formula; symmetry; theory; result
Ta3W3Al2C4; P-3m1; PET-OMat-S (machine-learned potential); formation energy from the elements -0.27 eV atom⁻¹
Mo3WS8; Pmm2; HSE06@PBE; theoretical bandgap energy 1.26 eV